Computed values

1. cleavage of the In–As bond by HBr in water for the In(OH)<sub>2</sub>(H<sub>2</sub>O)-AsH<sub>2</sub> cluster model of InAs, 1 M pre-complexed etchant, +3 explicit H2O, new metal-ligand bond forms first: ωB97M-V/C-PCM//B3LYP-D4 (remark: this method missed its lab check; includes the metal's uptake of water; the metal may hold too few waters) ΔG(separated reactants → reactant complex) at 25 °C -68.2 kJ/mol, activation free energy from the separated reactants to the first transition state (In–Br bond formation) at 25 °C -53.7 kJ/mol, relative free energy ΔG of IM1 at 25 °C (bond still intact, new ligand other than water at the metal centre, separated reactants taken as zero) -91.2 kJ/mol, Gibbs free energy of TS2 (3 H transfers) relative to the separated reactants at 25 °C 26.6 kJ/mol, ΔG of the second intermediate vs. separated reactants (bond intact, new ligand other than H2O on the metal, 25 °C) -17.2 kJ/mol, Gibbs free energy of TS3 (In-As bond cleavage) relative to the separated reactants at 25 °C -14.2 kJ/mol
2. amorphous SiO2 with 2.1 OSiMe3 and 2.1 OH per nm², F atom (in F5Mo; bonded to Mo; one of 5 alike) of reacted MoF6 (split into CH3F5Mo (with CH3 from the slab, with no bond to the surface) and F (on Si)), coverage 0.69 per nm²: r2SCAN+rVV10 (remark: one small patch, and a learned potential made the glass; the surface is metastable, as it has a lower form; other products may be lower) F–Mo bond length 1.84 angstrom, z − z(top heavy atom of the adsorbate-free surface) 1.4 angstrom
3. a free-standing (011) film of 8 cation layers cut from polar orthorhombic (Pca21) Hf0.5Zr0.5O2, polar axis c, Hf and Zr in alternate planes, 1×2 cell, with 1 × (O²⁻ added on the positive face and O²⁻ taken off on the negative face) per 75 Å² cell: r2SCAN+rVV10 (remark: not checked against measurements; the k-mesh can miss a band edge) IP of the P+ surface 5.64 eV, ionisation potential at the negatively polarised face 5.81 eV, depth of the conduction band minimum below the vacuum level of the positive polar face 2.32 eV, electron affinity of the negative polar surface 2.49 eV, theoretical band-gap energy (counting any surface states) 3.32 eV
4. amorphous TiO2 with 4.1 OH per nm², tetrakis(dimethylamido)hafnium adsorbed on a full inhibitor layer of butylphosphonic acid (bound by BuPO3H2 + OH* → PC4H10O3* + H2O; 3.4 per nm²), 1.46 nm² cell: HSE06-D3(BJ)//r2SCAN+rVV10 (remark: not checked against measurements; one patch of a glass that a learned potential made) adsorption energy for molecular (undissociated) adsorption, negative if favorable -1.05 eV